{"formula": "a-InGaZnO (In:Ga:Zn = 2:2:1)", "case": "In atom (bonded to 6 O; 3.83 Å from the defect) at interstitial H (charge +1; as a hydroxyl; nearest metals Ga at 2.4 Å, In at 2.5 Å, Ga at 2.5 Å, Zn at 2.6 Å and Ga at 2.9 Å)", "xc": "DFT (r2SCAN)", "remark": "not checked against measurements; a learned potential made the glass; without the cell's charged background, about 0.2 eV higher per unit of positive charge; with the core hole its sign may differ", "initial-state In 1s binding energy relative to the average for indium in the defect-free film [eV]": 0.07, "In 1s binding energy shift without final-state effects, relative to the same atom in the absence of the defect [eV]": 0.25}